compound & system & functional & remark & Q − Q$_{self}$ for the vacancy hop, with Ta as the self-diffusing atom (barrier difference less binding) [eV] \\
\hline
Re_Ta substitutional defect in amorphous Ni$_{50}$Ta$_{50}$ & mean over sites & PBEsol on r²SCAN geometries & the same calculation in r2SCAN missed its lab check; a learned potential made the glass; only 2 sites gave a value; sites were chosen for an easy hop of the host's atom & 1.18 \\
P_Ta substitutional defect in amorphous TaB$_2$ & mean over sites & PBEsol on r²SCAN geometries & not checked against measurements; a learned potential made the glass; some hops differ from the host atom's; only 2 sites gave a value; sites were chosen for an easy hop of the host's atom & -2.07 \\
Sb_Ta substitutional defect in amorphous TaB$_2$ & mean over sites & PBEsol on r²SCAN geometries & not checked against measurements; a learned potential made the glass; only 2 sites gave a value; sites were chosen for an easy hop of the host's atom & -2.18 \\